Simulation summary

[r²SCAN+SOC] Ca₂TeF₂ [P-3m1] (remark: doubtful): hole eff. mass (directional harmonic avg.) = 0.585 m₀
[DFT (PBEsol)] In₂Al₃As₃Bi₂ [Imm2]: volume = 28.3 Å³/atom